Crystal; Space group; Case; measured; Theory; Result
LaCoGe; No. 129; -; -; r2SCAN+rVV10; "density 7.28 g/cm³; energy above competing phases 38 meV/atom; cohesive energy 5.03 eV/atom; states at Fermi level 0.41 per eV per atom"
β-Tm2Si2O7; -; -; density 5.91 g/cm³ (type C (monoclinic), powder, X-ray density); DFT (r2SCAN); "density 6.09 g/cm³; energy above competing phases -26 meV/atom"
GeI2; No. 166; -; GeI2 (P-3m1): cohesive energy 2.31 eV per atom (heats of formation); r2SCAN+rVV10; "density 5.06 g/cm³; energy above competing phases -40 meV/atom; cohesive energy 2.63 eV/atom"
KMgCl3; No. 62; -; density 2.34 g/cm³ (orthorhombic perovskite, single crystal, direct density measurement); r2SCAN+rVV10; "density 2.41 g/cm³; energy above competing phases -24 meV/atom; cohesive energy 3.63 eV/atom"
LaPt3; Pm-3m; -; -; DFT (PBE); "density 15.82 g/cm³; energy above competing phases 115 meV/atom; cohesive energy 6.04 eV/atom; states at Fermi level 0.66 per eV per atom"
α-NaAlH4; -; -; density 1.27 g/cm³; DFT (r2SCAN); "density 1.32 g/cm³; energy above competing phases -14 meV/atom; cohesive energy 2.54 eV/atom"
CsPt; No. 63; -; -; DFT (PBE); "density 7.17 g/cm³; cohesive energy 3.19 eV/atom; states at Fermi level 0.65 per eV per atom"
BaAuBi; P63/mmc; -; -; r2SCAN+rVV10; "density 9.33 g/cm³; energy above competing phases -93 meV/atom; cohesive energy 3.78 eV/atom; states at Fermi level 0.04 per eV per atom"
ZrCuAl5; No. 123; -; -; DFT (r2SCAN); "density 4.14 g/cm³; energy above competing phases 90 meV/atom; cohesive energy 4.24 eV/atom; states at Fermi level 0.47 per eV per atom"
Al2SeS; P2/m; -; -; r2SCAN+D4; "density 2.90 g/cm³; energy above competing phases 37 meV/atom"
LiBaBi; No. 194; -; -; r2SCAN+rVV10; "density 5.92 g/cm³; energy above competing phases -70 meV/atom; cohesive energy 3.17 eV/atom"
LiRhSb; P4/nmm; -; -; r2SCAN+rVV10; "density 7.12 g/cm³; energy above competing phases 29 meV/atom; cohesive energy 4.01 eV/atom; states at Fermi level 0.50 per eV per atom"
BaAg4S3; No. 1; -; -; r2SCAN+rVV10; "density 6.23 g/cm³; cohesive energy 3.68 eV/atom"
BeSO4; I-4; -; density 2.443 g/cm³ (tetragonal); DFT (r2SCAN); "density 2.50 g/cm³; energy above competing phases -185 meV/atom; cohesive energy 5.00 eV/atom"
Zr2Os3Ir; No. 194; -; -; DFT (r2SCAN); "density 15.62 g/cm³; energy above competing phases 10 meV/atom; cohesive energy 7.67 eV/atom; states at Fermi level 0.50 per eV per atom"
Na2PtGa; No. 216; -; -; r2SCAN+rVV10; "density 7.46 g/cm³; energy above competing phases 185 meV/atom; cohesive energy 3.07 eV/atom; states at Fermi level 0.41 per eV per atom"
NaMgAlF6; P312; -; -; DFT (r2SCAN); "density 2.94 g/cm³; energy above competing phases 10 meV/atom; cohesive energy 4.97 eV/atom"
CuBeBr3; No. 17; -; -; r2SCAN+rVV10; "density 4.31 g/cm³; energy above competing phases 23 meV/atom; cohesive energy 3.29 eV/atom"
CsGaF4; No. 59; -; -; DFT (r2SCAN); "density 4.84 g/cm³; energy above competing phases -13 meV/atom; cohesive energy 4.20 eV/atom"
Ba2Si; No. 63; -; -; DFT (PBE); "density 4.04 g/cm³; cohesive energy 3.02 eV/atom; states at Fermi level 0.70 per eV per atom"
Ag2ZrCl6; No. 162; -; -; r2SCAN+rVV10; "density 4.02 g/cm³; cohesive energy 3.75 eV/atom"
Ac3Al3O9H; No. 1; non-spin-polarized; -; DFT (r2SCAN); "density 8.47 g/cm³; cohesive energy 6.20 eV/atom; states at Fermi level 0.095 per eV per atom"
ordered Cs0.5Na0.5Pd2As2; No. 123; -; -; DFT (r2SCAN); "density 6.53 g/cm³; energy above competing phases 54 meV/atom; cohesive energy 3.44 eV/atom; states at Fermi level 0.50 per eV per atom"
LiOH·H2O; No. 12; -; density 1.51 g/cm³ (monoclinic); DFT (r2SCAN); "density 1.55 g/cm³; energy above competing phases -18 meV/atom; cohesive energy 3.74 eV/atom"